{"formula": "h-boron nitride", "case": "Si-B pair (Si(B)–B(N)), at the measured lattice, charge 0, spin 1/2, about Cs symmetry, nucleus: B with 2 B at 1.61 Å and 1 Si at 1.76 Å, part of the defect and with the most spin", "xc": "PBEsol on HSE06 geometries", "isotropic ¹¹B hyperfine coupling a [MHz]": 237, "axial ¹¹B hyperfine coupling b (A∥ = a + 2b) [MHz]": 20.9, "quadrupole coupling eQVzz/h of ¹¹B [MHz]": 3.33, "net spin on the atom (in its Voronoi cell) [electrons]": 0.441}